Within HSE06 on r2SCAN geometries, an O atom (bonded to 2 In and 1 Ga; 3.23 Å from the defect) at an O vacancy (charge 0; the missing O was bonded to 1 In and 2 Zn; nearest metals Zn at 1.6 Å, In at 1.8 Å, Zn at 2.1 Å, Zn at 3.8 Å and In at 4.0 Å) in low-density non-crystalline InGaZnO4 (mass density 5.24 g/cm³) (remark: such values missed their lab check; a learned potential made the glass) is found to have a ¹⁷O quadrupole coupling C_Q (eQV_zz/h) of 4.93 MHz.
Within LAK on r2SCAN geometries, an O atom (bonded to 4 Zn; 2.86 Å from the defect) at interstitial H (charge -1; as H on metal; nearest metals Zn at 1.7 Å, Zn at 1.8 Å, In at 2.7 Å, Zn at 2.7 Å and Zn at 2.9 Å) in amorphous In-Zn-O with In:Zn = 1:3 (remark: such values missed their lab check; a learned potential made the glass; usually not the lowest form at this charge; the sign means little, as η is near 1) is found to have a ¹⁷O quadrupole coupling C_Q (eQV_zz/h) of -2.16 MHz.
Within HSE06 on r2SCAN geometries, an O atom (bonded to 3 In and 1 Zn at 1.94 to 2.29 Å) in a-InGaZnO (In:Ga:Zn = 2:2:1) (quenched structure 1, no defects) (remark: such values missed their lab check; a learned potential made the glass) is found to have a ¹⁷O quadrupole coupling C_Q (eQV_zz/h) of -2.71 MHz.
An O atom (bonded to 1 In, 2 Ga and 1 Zn; 2.70 Å from the defect) at an O vacancy holding one H (charge -1; as H on metal; the missing O was bonded to 1 In and 3 Ga; nearest metals Ga at 1.8 Å, Ga at 2.2 Å, In at 2.2 Å, Ga at 2.4 Å and Ga at 3.0 Å) in amorphous In-Ga-Zn oxide (In:Ga:Zn = 1:3:2) was studied in LAK on r2SCAN geometries (remark: such values missed their lab check; a learned potential made the glass; metals trap two of the electrons, and in HSE06 such forms are almost never as stable as charge +1; includes a lasting rearrangement of the glass), where its ¹⁷O quadrupole coupling C_Q (eQV_zz/h) equals 1.80 MHz.
An O atom (bonded to 1 In and 3 Zn; 3.90 Å from the defect) at an O vacancy (charge +2; the missing O was bonded to 3 In; nearest metals In at 2.1 Å, In at 2.3 Å, In at 2.9 Å, Zn at 2.9 Å and Zn at 3.1 Å) in amorphous In-Zn oxide (In:Zn = 1:5) was studied in HSE06 on r2SCAN geometries (remark: such values missed their lab check; a learned potential made the glass; includes a lasting rearrangement of the glass), where its ¹⁷O quadrupole coupling C_Q (eQV_zz/h) equals 2.81 MHz.
Within LAK on r2SCAN geometries, an O atom (bonded to 2 In and 1 Zn; 3.33 Å from the defect) at an O vacancy (charge 0; the missing O was bonded to 4 In; nearest metals In at 1.9 Å, In at 2.2 Å, In at 2.6 Å, In at 2.7 Å and Zn at 3.2 Å) in a-InGaZnO (In:Ga:Zn = 2:1:1) (remark: such values missed their lab check; a learned potential made the glass) is found to have a ¹⁷O quadrupole coupling C_Q (eQV_zz/h) of 2.62 MHz.
An O atom (bonded to 1 In and 3 Zn; 3.09 Å from the defect) at an O vacancy (charge 0; the missing O was bonded to 1 In and 3 Zn; nearest metals In at 1.6 Å, Zn at 1.8 Å, Zn at 2.3 Å, Zn at 2.4 Å and Ga at 3.6 Å) in a-InGaZnO (In:Ga:Zn = 1:1:2) was studied in HSE06 on r2SCAN geometries (remark: such values missed their lab check; a learned potential made the glass), where its ¹⁷O quadrupole coupling C_Q (eQV_zz/h) equals 1.97 MHz.
An O atom (bonded to 1 In, 1 Ga and 1 Zn at 1.80 to 2.12 Å) in a-InGaZnO (In:Ga:Zn = 1:4:1) (quenched structure 1, no defects) was studied in LAK on r2SCAN geometries (remark: such values missed their lab check; a learned potential made the glass), where its ¹⁷O quadrupole coupling C_Q (eQV_zz/h) equals 3.77 MHz.
An O atom (bonded to 3 In and 1 Zn at 1.96 to 2.22 Å) in a-InGaZnO (In:Ga:Zn = 4:2:3) (quenched structure 6, no defects) was studied in r2SCAN meta-GGA (remark: such values missed their lab check; a learned potential made the glass), where its ¹⁷O quadrupole coupling C_Q (eQV_zz/h) equals 2.16 MHz and its EFG asymmetry parameter η equals 0.27.
Within r2SCAN meta-GGA, an O atom (bonded to 2 In and 2 Zn at 2.01 to 2.17 Å) in a-InGaZnO (In:Ga:Zn = 5:1:6) (quenched structure 1, no defects) (remark: such values missed their lab check; a learned potential made the glass) is found to have a ¹⁷O quadrupole coupling C_Q (eQV_zz/h) of 2.82 MHz and an EFG asymmetry parameter η of 0.13.
Within LAK on r2SCAN geometries, an O atom (bonded to 1 In, 1 Ga and 1 Zn; 2.99 Å from the defect) at an O vacancy (charge 0; the missing O was bonded to 2 In, 1 Ga and 1 Zn; nearest metals Ga at 1.7 Å, Zn at 1.7 Å, In at 2.5 Å, In at 3.0 Å and Ga at 3.5 Å) in amorphous In-Ga-Zn oxide (In:Ga:Zn = 5:1:3) (remark: such values missed their lab check; a learned potential made the glass) is found to have a ¹⁷O quadrupole coupling C_Q (eQV_zz/h) of 4.59 MHz.
Within r2SCAN meta-GGA, an O atom (bonded to 2 In and 1 Ga; 2.64 Å from the defect) at interstitial H (charge -1; as H on metal; nearest metals In at 1.9 Å, In at 1.9 Å, Ga at 2.5 Å, Ga at 2.6 Å and In at 3.2 Å) in amorphous In-Ga-O with In:Ga = 2:1 (remark: such values missed their lab check; a learned potential made the glass; usually not the lowest form at this charge; includes a lasting rearrangement of the glass) is found to have a ¹⁷O quadrupole coupling C_Q (eQV_zz/h) of 5.20 MHz and an EFG asymmetry parameter η of 0.33.